Calculated properties

At the r²SCAN+rVV10 level, a single W adatom on the Cu(100) surface whose outermost layer is one-quarter Sn (remark: the added element's arrangement is assumed) shows a shortest adatom–Cu bond length at the saddle point of the hop with the lowest activation energy of 2.39 Å, a Δz from the clean surface's topmost atom, at the saddle point of the hop with the lowest activation energy of 1.50 Å, a Bader charge at the transition state for the most favourable hop of 0.21 e and a size of the adatom's Hirshfeld spin moment at the activated state of the easiest hop of 3.63 μB.